SnNb2Ba3O9 in Cmmm, #65 by SevenNet-l3i5 (machine-learned potential) => Hill shear modulus 74.91 GPa, polycrystalline Young's modulus (Hill) 191.6 GPa, Poisson's ratio ν_H in the Hill approximation 0.279, longitudinal wave speed c_L in a polycrystal 6.112 km/s, polycrystalline shear wave velocity 3.385 km/s, Θ_D (elastic) 459.7 K
ordered TiTaSi1.5Ge0.5 in Pmm2, #25 by PET-OMat-S (machine-learned potential) => Hill shear modulus 57.60 GPa, polycrystalline Young's modulus (Hill) 152.2 GPa, Poisson's ratio ν_H in the Hill approximation 0.321, longitudinal wave speed c_L in a polycrystal 5.213 km/s, polycrystalline shear wave velocity 2.676 km/s, Θ_D (elastic) 355.2 K